Calculated properties

## the gas-phase dissociative electron attachment e⁻ + YCl2(NEt2) → YCl(NEt2) + Cl⁻
B2GP-PLYP-D3(BJ)//ωB97X-D3(BJ) results
remark: not checked against measurements
reaction threshold energy from thermochemistry at 0 K: 1.89 eV

## the gas-phase dissociative electron attachment e⁻ + SbMe2(NHtBu) → SbMe2 + NHtBu⁻
r2SCAN-D4//ωB97X-D3(BJ) results
remark: not checked against measurements
reaction threshold energy from thermochemistry at 0 K: 1.69 eV

## gas-phase dissociative electron attachment e⁻ + Se(OH)(OtBu) → Se(OtBu)⁻ + OH
r2SCAN-D4//ωB97X-D3(BJ) results
remark: not checked against measurements
reaction threshold energy from thermochemistry at 0 K: 1.06 eV

## gas-phase ion-pair formation e⁻ + NbCl5(thf) → NbCl5⁻ + THF⁺ + e⁻, thf: tetrahydrofuran
B2GP-PLYP-D3(BJ)//ωB97X-D3(BJ) results
remark: not checked against measurements
reaction threshold energy from thermochemistry at 0 K: 7.33 eV

## gas-phase dissociative electron attachment e⁻ + YCl3(NMe3) → YCl2(NMe3) + Cl⁻
ωB97M-V//ωB97X-D3(BJ) results
remark: not checked against measurements
reaction threshold energy from thermochemistry at 0 K: 2.24 eV

## gas-phase ion-pair formation e⁻ + Zr(NHtBu)(OMe)3 → Zr(NHtBu)(OMe)2⁺ (rearranged) + OCH3⁻ + e⁻
ωB97M-V//ωB97X-D3(BJ) results
remark: not checked against measurements
reaction threshold energy from thermochemistry at 0 K: 8.92 eV

## gas-phase dissociative ionization e⁻ + NbF4(NHtBu) → NbF4⁺ + NHtBu + 2 e⁻
B2GP-PLYP-D3(BJ)//ωB97X-D3(BJ) results
remark: not checked against measurements
reaction threshold energy from thermochemistry at 0 K: 11.64 eV

## the gas-phase dissociative electron attachment e⁻ + La(NH2)(OEt)2 → La(OEt)2 + NH2⁻
CCSD(T)//ωB97X-D3(BJ) results
remark: not checked against measurements
reaction threshold energy from thermochemistry at 0 K: 3.09 eV